DFT results

Crystal; Space group; Functional; States at the Fermi level per eV per atom of its element (Sc 3d); States at the Fermi level per eV per atom of its element (Pt 5d); States at the Fermi level per eV per atom of its element (N 2p)
Sc3PtN; Pnma; r²SCAN; 1.07; 0.16; 0.039